First-principles data

According to PET-OMat-S+D3(BJ) (machine-learned potential), Sn₂GeSiC₂N₈ (space group Pm) (remark: doubtful: the cell and its end members may not have kept one structure) has a mixing enthalpy with respect to Pm Sn₂GeSi₃N₈ and Pm Sn₂GeC₃N₈ of 18.46 meV/atom.